First-principles data

## reaction Mo(N(CH3)2)4* → Mo(N(CH3)2)3* + N(CH3)2* on Mo(111)
harmonic transition-state theory on r2SCAN+rVV10//rev-vdW-DF2 results
remark: the same calculation in rev-vdW-DF2 missed its lab check on barriers
lg(k_fwd/s⁻¹) at 200 °C: 12.3
lg(k_fwd/s⁻¹) at 300 °C: 12.4
lg(k_fwd/s⁻¹) at 400 °C: 12.4
log10 of the reverse rate coefficient in s⁻¹ per surface site at 300 °C, for unit coverages of the reacting species: -17.0
log10 of the reactive sticking probability at 300 °C: 0.0

## SiF3CH3* → CH3* + SiF3* on Si-terminated tetragonal WSi2(112)
harmonic transition-state theory on r2SCAN+rVV10//rev-vdW-DF2 results
remark: the same calculation in rev-vdW-DF2 missed its lab check on barriers
lg(k_fwd/s⁻¹) at 200 °C: -4.6
lg(k_fwd/s⁻¹) at 300 °C: -1.8
lg(k_fwd/s⁻¹) at 400 °C: 0.2
log10 of the reverse rate coefficient in s⁻¹ per surface site at 300 °C, for unit coverages of the reacting species: -10.5
log10 of the reactive sticking probability at 300 °C: -14.7

## SiHCl3* → SiHCl2* + Cl* on Ru/Si-terminated RuSi(110) with the CsCl structure
harmonic transition-state theory on rev-vdW-DF2 results
remark: this method missed its lab check on barriers; it probably has a faster way to split; DFT didn't follow the whole path
lg(k_fwd/s⁻¹) at 200 °C: 5.8
lg(k_fwd/s⁻¹) at 300 °C: 6.9
lg(k_fwd/s⁻¹) at 400 °C: 7.7
log10 of the reverse rate coefficient in s⁻¹ per surface site at 300 °C, for unit coverages of the reacting species: -2.4
log10 of the reactive sticking probability at 300 °C: -6.1

## CH2CO* dissociation to CH2C* + O* at the (10-11) surface of ruthenium
harmonic transition-state theory on rev-vdW-DF2 results
remark: this method missed its lab check on barriers
lg(k_fwd/s⁻¹) at 200 °C: 5.1
lg(k_fwd/s⁻¹) at 300 °C: 6.6
lg(k_fwd/s⁻¹) at 400 °C: 7.6
log10 of the reverse rate coefficient in s⁻¹ per surface site at 300 °C, for unit coverages of the reacting species: -1.8
log10 of the reactive sticking probability at 300 °C: 0.0

## HI* + O* → OH* + I* on tetragonal MoSi2 (112), Si-terminated surface
harmonic transition-state theory on RPBE//rev-vdW-DF2 results
remark: the surface itself rearranges
log10 of the forward rate constant in s⁻¹ at 200 °C, per site at unit coverages: 11.6
log10 of the forward rate constant in s⁻¹ at 300 °C, per site at unit coverages: 11.6
log10 of the forward rate constant in s⁻¹ at 400 °C, per site at unit coverages: 11.6
log10 of the reverse rate coefficient in s⁻¹ per surface site at 300 °C, for unit coverages of the reacting species: -4.6

## SiBrI_ad → SiI_ad + Br_ad on TiSi2(021) (C49 phase, Si termination, axes b > c > a)
harmonic transition-state theory on optB88-vdW//rev-vdW-DF2 results
remark: the same calculation in rev-vdW-DF2 missed its lab check on barriers; the surface itself rearranges
lg(k_fwd/s⁻¹) at 200 °C: 10.8
lg(k_fwd/s⁻¹) at 300 °C: 11.1
lg(k_fwd/s⁻¹) at 400 °C: 11.3
log10 of the reverse rate coefficient in s⁻¹ per surface site at 300 °C, for unit coverages of the reacting species: 4.9

## the reaction CH2CC* → CHCC* + H* on Al/Ir-terminated IrAl(110)
harmonic transition-state theory on RPBE//rev-vdW-DF2 results
lg(k_fwd/s⁻¹) at 200 °C: 0.1
lg(k_fwd/s⁻¹) at 300 °C: 2.4
lg(k_fwd/s⁻¹) at 400 °C: 4.0
log10 of the reverse rate coefficient in s⁻¹ per surface site at 300 °C, for unit coverages of the reacting species: 6.8

## elementary step W(CH3)3(CH)* + * → W(CH3)2(CH)* + CH3* on W(110)
harmonic transition-state theory on rev-vdW-DF2 results
remark: this method missed its lab check on barriers
lg(k_fwd/s⁻¹) at 200 °C: 11.2
lg(k_fwd/s⁻¹) at 300 °C: 11.5
lg(k_fwd/s⁻¹) at 400 °C: 11.8
log10 of the reverse rate coefficient in s⁻¹ per surface site at 300 °C, for unit coverages of the reacting species: 4.2